1. TiSe₂ (Fd-3m), (001) surface, 5.0-Å-thick slab: PBEsol E_surf 0.44 J/m2